{"compound": "C8H12ClNO6", "space_group": "P-1", "method": "HSE06", "computed least direct gap [eV]": 5.06, "computed band gap with spin-orbit coupling [eV]": 5.03}
{"compound": "vanadium(III) phosphate (VPO4)", "space_group": "Cc", "method": "HSE06", "computed least direct gap [eV]": 3.61}
{"compound": "cubic cesium lead fluoride", "method": "HSE06", "computed least direct gap [eV]": 3.81, "computed band gap with spin-orbit coupling [eV]": 2.69, "computed least direct gap with spin-orbit coupling [eV]": 2.69}
{"compound": "SrPt(BO3)2", "space_group": "R-3", "method": "HSE06", "computed least direct gap [eV]": 4.23, "computed band gap with spin-orbit coupling [eV]": 4.03, "computed least direct gap with spin-orbit coupling [eV]": 4.20}